{"formula": "bulk α-PbO2-type (Pbcn) GeO2", "xc": "r²SCAN on r²SCAN+rVV10 geometries", "remark": "not checked against measurements", "energy difference ΔE relative to the bulk tetragonal rutile (P42/mnm) phase [meV per cation]": 108.8}